| crystal | system | functional | remark | result |
|---|---|---|---|---|
| 4H-SiC | complex formed by a substitutional S impurity at the C site and a substitutional vanadium impurity at the Si site, 4H, charge +1, spin 1, on quasi-cubic C and Si sites, C3v symmetry | DD-PBE0 on HSE06 geometries | - | spin population summed over all C atoms 0.09 electrons; spin population summed over all S atoms 0.04 electrons; spin population summed over all Si atoms 0.15 electrons; spin population summed over all V atoms 1.72 electrons |
| diamond (C) | (N_C–V_C) defect complex, 0 charge state, S = 1/2, symmetry close to Cs | HSE | may be spin-contaminated | spin population summed over all C atoms 0.98 electrons; spin population summed over all N atoms 0.02 electrons |